## Lu4AsTe3 (Cmmm), at 1.5 GPa
DFT-r2SCAN results
ΔV/V_0: -2.027 %

## Fe₁₅Pt (Pm3̄m, No. 221), -0.5% uniaxial strain along [001]
PBEsol+DMFT results
largest persistent d-electron local moment in the paramagnet: 1.859 μB
largest instantaneous d-electron local moment: 2.393 μB